DFT results

Q: What does AM05 give for a neutral vacancy on the Si sublattice (7-fold site) in FePdSi₄ (R3̄m) (calculated in a cell of 24 atoms)?
A: The density of states within about 0.4 eV of the Fermi level is 0.462 states/eV per atom.

Task: estimate the revPBE result for VRu₂IrO₈ (Pm).
Answer: density of states within about 0.4 eV of the Fermi level 0.587 states/eV per atom, spin polarisation near the Fermi level 22.24 % and largest spin moment on one atom 0.473 μB

Q: What does r²SCAN give for a N substitutional on O in Ba₂CaOsO₆ (Fm3̄m) (16.7% N doping)?
A: The density of states within about 0.4 eV of the Fermi level is 0.067 states/eV per atom, the spin polarisation near the Fermi level is 62.67 %, the net spin moment of the cell is 1 μB and the largest spin moment on one atom is 0.419 μB.

Task: estimate the PW91 result for VTiCN (R3m).
Answer: density of states within about 0.4 eV of the Fermi level 0.423 states/eV per atom

Q: What does r²SCAN give for TaMoN₂ (P3̄m1)?
A: The density of states within about 0.4 eV of the Fermi level is 0.406 states/eV per atom.

Q: What does PBEsol give for Ti₂WSi₅Ge (C2)?
A: The density of states within about 0.4 eV of the Fermi level is 0.309 states/eV per atom and the energy of mixing from Ti2WGe6 and Ti2WSi6 in the C222 structure is 14.85 meV/atom.

Task: estimate the PBE result for a Pb substitutional on Sn in ordered Si₀.₅Ge₀.₂₅Sn₀.₂₅ (P3m1) (sublattice concentration 1/9).
Answer: density of states within about 0.4 eV of the Fermi level 0.098 states/eV per atom

Q: What does PW91 give for Sb substituting for Ta in a sheet of TaSe2 (25% Sb) (remark: doubtful)?
A: The density of states within about 0.4 eV of the Fermi level is 0.443 states/eV per atom.

Task: estimate the PBEsol result for the α-molybdenum monoboride (110) surface (4.4 Å thick film).
Answer: density of states within about 0.4 eV of the Fermi level 0.507 states/eV per atom

Q: What does LDA give for the (11-20) surface of NiAs-type CrSb (P63/mmc) (8.0 Å film)?
A: The density of states within about 0.4 eV of the Fermi level is 0.689 states/eV per atom, the spin polarisation near the Fermi level is 39.30 % and the largest spin moment on one atom is 3.484 μB.

Q: What does PBE give for a neutral vacancy on the Hf sublattice in ordered Hf₀.₅Zr₀.₅C (R3̄m) (calculated in a cell of 28 atoms)?
A: The density of states within about 0.4 eV of the Fermi level is 0.298 states/eV per atom.

Task: estimate the PBE result for L12 CoPd₃.
Answer: density of states within about 0.4 eV of the Fermi level 1.411 states/eV per atom, spin polarisation near the Fermi level -62.72 % and largest spin moment on one atom 2.085 μB
Measurements on CoPd3 (phase not stated) find an ordered moment of 2 μB (for Co, neutron diffraction).